HSE run on wurtzite BeO in P63mc, Li on Be's site next to Li on Be's site finished: total spin moment for q = 0 = 0 μB
HSE run on alpha-quartz silicon dioxide, (N_O + V_O) complex finished: total spin moment for q = -1 = 0 μB
HSE run on rhombohedral lanthanum aluminum oxide in R-3c, No. 167, (Sr_La + V_O) complex (remark: a level of Sr_La–v_O may be missing) finished: total spin moment for q = +2 = 1 μB
HSE run on sinoite (disilicon dinitride oxide), (C_N + O_N) complex finished: total spin moment for q = +1 = 1 μB, total spin moment for q = -2 = 0 μB